β-UO2(SO4) (P21/c)
functional: r2SCAN + spin-orbit coupling
energy separation of the spin-split valence bands: 0.00 meV
valence-band spin-splitting constant: 0.00 eV Å
conduction-band spin splitting Δc: 0.00 meV
spin-splitting coefficient αCB: 0.00 eV Å